Simulation summary

V4ZnSnC2 [P-6m2]
functional: PBEsol
formation energy per atom: -0.41 eV/atom